First-principles data

CuAl2S4, sheet / r2SCAN+D3(BJ) (remark: doubtful: it includes the strain energy of another functional's geometry) / ΔHf -0.88 eV per atom
NbWS2Se2 (Pm), 1/1 SL / PBE+D3(BJ) / ΔHf -0.87 eV per atom
Ti2PdPtGeSi (P-4m2), 2/2 SL / revTPSS / ΔHf -0.74 eV per atom
Zr2S2SeTe (P3m1) / PBE+D3(BJ) / ΔHf -1.38 eV per atom
NaLaSn2O6 (P4/mmm) / DFT (LDA) (remark: doubtful: it includes the strain energy of another functional's geometry) / ΔHf -2.28 eV per atom
Ru2Co3Ni3 (P-4m2) / PET-OMat-S (machine-learned potential) / ΔHf 0.16 eV per atom
FeW (P4/mmm), 3/3 SL / DFT-PBEsol / ΔHf 0.10 eV per atom
Na6BiP (P-6m2), 1/1 SL / PET-OMat-S (machine-learned potential) / ΔHf -0.33 eV per atom
Zr2TaNbC2N2 (Pc), 2/2 SL / DFT-PBE (remark: doubtful: it includes the strain energy of another functional's geometry) / ΔHf -1.14 eV per atom
calcite-type scandium orthoborate (R-3c) / DFT (LDA) (remark: doubtful: it includes the strain energy of another functional's geometry) / ΔHf -3.34 eV per atom
LaYBr3Cl3 (P-6), 1/1 SL / DFT-PBE (remark: doubtful: it includes the strain energy of another functional's geometry) / ΔHf -2.18 eV per atom
Ti2PI (P-6m2) / PET-OMat-S (machine-learned potential) / ΔHf -0.68 eV per atom
PdPtNi2Zn4 (Pmmm), 2/2 SL / DFT-PBEsol / ΔHf -0.40 eV per atom
AgPb (P4/mmm), 1/1 SL / PET-OMat-S (machine-learned potential) (remark: doubtful) / ΔHf 0.09 eV per atom
NbMoS4 (P-6m2) / PBE+D3(BJ) / ΔHf -1.09 eV per atom
Ti2NbVCr2N6 (P-3m1), 2/2 SL / DFT (LDA) / ΔHf -1.37 eV per atom
Au3CuSn2Sb2 (P2/m), 1/1 SL / r2SCAN+rVV10 (remark: doubtful: it includes the strain energy of another functional's geometry) / ΔHf -0.05 eV per atom
Ta2CuAgS4 (P3m1), 2 + 2 superlattice / MACE-MPA-0 (machine-learned potential) / ΔHf -0.75 eV per atom
RuSi2 (Fm-3m) / DFT-r2SCAN (remark: doubtful: it includes the strain energy of another functional's geometry) / ΔHf -0.22 eV per atom [experiment: RuSi2 (phase not stated): formation enthalpy = -16 kcal/mol (298 K)]
W6ReMo (P-4m2), 1/1 SL / MACE-MPA-0 (machine-learned potential) / ΔHf 0.13 eV per atom
Ga3AsSb2 (P3m1) / DFT-r2SCAN / ΔHf -0.27 eV per atom
FePdNi2 (Pmm2) / MACE-MPA-0 (machine-learned potential) / ΔHf -0.06 eV per atom
Cs2CdPbBr3Cl3 (R-3m), 2 + 2 superlattice / DFT-PBEsol / ΔHf -1.46 eV per atom
ZrTiSe2S2 (P-3m1), 2 + 2 superlattice / r2SCAN+rVV10 (remark: doubtful: it includes the strain energy of another functional's geometry) / ΔHf -1.57 eV per atom
Y4AlGaN6 (P-3m1), 1 + 1 superlattice / PET-OMAD-S (machine-learned potential) / ΔHf -1.38 eV per atom
AlGaCO (P3m1), 3 + 3 superlattice / DFT-PBEsol / ΔHf -0.79 eV per atom
IrCu3 (R-3m) / PET-OMat-S (machine-learned potential) / ΔHf 0.05 eV per atom
GaBIn2P4 (P-4m2), 2 + 2 superlattice / DFT-PBE / ΔHf -0.06 eV per atom
Ta2MoWCN (P2/m), 2/2 SL / DFT-PBEsol / ΔHf -0.52 eV per atom
PdPtAu2 (P-6m2), 1/1 SL / DFT (LDA) / ΔHf 0.01 eV per atom
Mg3Zn3S2Se4 (Pmn2_1), 2/2 SL / TPSS (remark: doubtful: it includes the strain energy of another functional's geometry) / ΔHf -1.03 eV per atom
Cu3TeSe (Pm), 2/2 SL / PET-OMat-S (machine-learned potential) / ΔHf -0.07 eV per atom